Simulation summary

At the PBE0-D3(BJ)/SMD//B3LYP-D4 level, H<sub>3</sub>PO<sub>4</sub> attack on the phosphosilicate glass (PSG) model cluster PO(OH)<sub>2</sub>-OPO(OH)<sub>2</sub> in water with rupture of the P–O bond (associative pathway, 3 additional explicit waters, etchant concentration 1 mol/L) (remark: this method missed its lab check) shows a Gibbs energy of the reactant complex relative to the separated reactants (25 °C) of -40.9 kJ/mol, a Gibbs energy of the first transition state relative to the separated reactants (P-O forms and H transfer, 25 °C) of 72.2 kJ/mol, a Gibbs energy of the intermediate relative to the separated reactants (adduct, 25 °C) of 64.9 kJ/mol, a Gibbs energy of the second transition state relative to the separated reactants (P-O breaks and H transfer, 25 °C) of 60.7 kJ/mol and a Gibbs energy of the product complex relative to the separated reactants (25 °C) of -34.5 kJ/mol. At the LAK on r2SCAN geometries level, a Ga atom (bonded to 4 O at 1.82 to 1.92 Å) in amorphous ternary oxide containing gallium and zinc in a mole ratio of 5 to 1 (defect-free, melt-quenched sample 7) (remark: such values missed their lab check; a learned potential made the glass) shows a quadrupole coupling C_Q of ⁷¹Ga of 18.3 MHz. At the G0W0@ωB97X-D3(BJ)//ωB97X-D3(BJ) level, gaseous Rh(thd)(CO) (name: carbonyl(2,2,6,6-tetramethyl-3,5-heptanedionato)rhodium) (remark: not checked against measurements) shows a binding energy of occupied level 19 (counted from the highest, with levels of like energy grouped) of 15.3 eV, a binding energy of occupied level 20 (counted from the highest, with levels of like energy grouped) of 15.3 eV, a binding energy of occupied level 21 (counted from the highest, with levels of like energy grouped) of 15.9 eV, a binding energy of occupied level 22 (counted from the highest, with levels of like energy grouped) of 16.6 eV, a binding energy of occupied level 23 (counted from the highest, with levels of like energy grouped) of 16.6 eV and a binding energy of occupied level 24 (counted from the highest, with levels of like energy grouped) of 17.3 eV. According to r2SCAN, a near-interfacial O vacancy in the am-Al<sub>2</sub>O<sub>3</sub>/ZnO(11-20) heterostructure (interface 2, 2.4 Å into ZnO, 4×Zn coordination) (remark: one site in one model; shallow levels aren't counted) has a stable charge with the Fermi level at the VBM of ZnO of 2 e and a stable charge with the Fermi level at the CBM of ZnO of 0.00 e. According to ωB97X-D3(BJ), the gas-phase abstraction Co(Me-amd)2 + OH → Co(CH3NC(CH2)NCH3)(Me-amd) + H2O (Me-amd: N,N'-dimethylacetamidinate) has a O-H distance (new bond in the second product) of 0.96 Å, a O-H Mayer bond order (new bond in the second product) of 1.00 and a Hirshfeld charge on the O in the second product of -0.33 e. At the HSE06-D3(BJ)//r2SCAN+rVV10 level, the reaction AlI* + F* + HI(g) → AlI2* + HF(g) at a top Al atom (originally bonded to 3 F and 3 O) on fluorinated α-Al<sub>2</sub>O<sub>3</sub>(0001) with 10.2 F/nm² (restructured surface, 1.37 nm² supercell) (remark: not checked against measurements; a state may be metastable; the surface has many rebuilt forms, and lower ones may exist) shows a reaction energy of the ligand's uptake of 0.35 eV. According to PBEsol, the band of the bend of OH bonded to Si (mixed with the Si-O stretch of OH bonded to Si; the higher in wavenumber of 2 such; one mode per cell) at the reacting site after the step O-HfI3* + H2S → O-HfI2(SH)* + HI (earlier: HfI4 binds at O-H and loses I as HI) on hydroxylated (101) face of α-cristobalite SiO<sub>2</sub> with 4.9 OH nm⁻² present as single silanols (1.6 nm² supercell) (remark: not checked against measurements; the product may have lower forms; rough, from few k-points) has an infrared intensity (per cell, summed over both in-plane directions) of 53 km/mol. At the HSE06 ΔSCF level, an added N atom (bonded to 3 Si at 1.83 to 1.86 Å; 1.0 Å into the Si from the interface) at a Si dangling bond (backed by three Si) with N in place of the Si (charge 0; 1.0 Å into the Si from the interface) in a stack of HfO<sub>2</sub>/Si(001) interface (remark: atoms' shifts narrowly missed their lab check; one small model of the interface) shows a core-level N 1s binding energy (from the valence band maximum of Si, calibrated to one measured line) of 397.15 eV.